Simulation summary

crystal & symmetry & case & method & dNN(Mg–F) at q = +2 [Å] \\
\hline
α-AlF₃ & R3̄c & interstitial Mg atom & HSE06 & 1.98 \\